First-principles data

Crystal  Symmetry  Method  Real part of the relative permittivity at 633 nm  Absorptive part ε$_{2}$ of the complex permittivity for 633 nm light
tantalum vanadium silicide (Ta$_{2}$VSi$_{6}$)  C222, no. 21  r2SCAN meta-GGA  21  18
Sr4SnRuO8  P4/mmm  r2SCAN meta-GGA  4.5  0.16
strontium lanthanum nitride (Sr$_{3}$La$_{2}$N$_{4}$)  C2/m, no. 12  r2SCAN meta-GGA  7.6  3.9
MoAlB MAB phase  Cmcm  r2SCAN meta-GGA  18  12
Zr$_{2}$CBi  R$\bar{3}$m, no. 166  r2SCAN meta-GGA  2.0  17
cobalt iron silicide (Co$_{2}$FeSi)  P4/mmm, no. 123  r2SCAN meta-GGA  9.4  18
intermetallic Pt$_{2}$ZnGa  P4/mmm, no. 123  r2SCAN meta-GGA  -2.5  9.5
Li4MgCd3  P-4m2  r2SCAN meta-GGA  -10  2.3
Mg3Pd12Sn  P4/mmm  r2SCAN meta-GGA  -5.7  20
intermetallic BaCaZn$_{10}$  Pmmm, no. 47  r2SCAN meta-GGA  -6.8  27
intermetallic Ti$_{2}$Ta$_{2}$In  I4/mmm, no. 139  r2SCAN meta-GGA  -5.0  23
AuAsSe  Cm, no. 8  r2SCAN+rVV10  4.6  17